{"formula": "low quartz (silicon dioxide)", "case": "defect pair of a native O interstitial and S on the O site (O_i–S_O), defect charge of 0", "xc": "r²SCAN", "remark": "such values missed their lab check", "O 1s XPS binding energy shift from the pristine host (initial-state approximation, one atom 1.7 Å away from the defect center) [eV]": 0.58, "O 1s XPS binding energy shift from the pristine host (initial-state approximation, one atom 2.8 Å away from the defect center) [eV]": 0.08, "O 1s XPS binding energy shift from the pristine host (initial-state approximation, one atom 2.9 Å away from the defect center) [eV]": -0.05, "initial-state O 1s ΔBE referenced to the defect-free host (1 atom, distance to defect center 3.0 Å, algebraic minimum over 2 nonequivalent sites at that distance) [eV]": -0.09, "initial-state O 1s core-level binding energy shift relative to the pristine crystal for an atom 3.0 Å from the defect center (higher value of 2 inequivalent site types at that distance) [eV]": 0.15, "oxygen 1s initial-state chemical shift in binding energy, referenced to the perfect lattice and averaged over the 2 atoms in the lower-valued of 2 distinct sets lying 3.1 Å from the centre of the defect [eV]": 0.04}